We ran DFT-r2SCAN on Co substituting for Li in LiCaGaN2 (P21/c) (12.5% Co) and found that its total spin magnetic moment of the cell is 2 μ_B and its maximum spin magnetic moment on a single atom is 1.783 μ_B.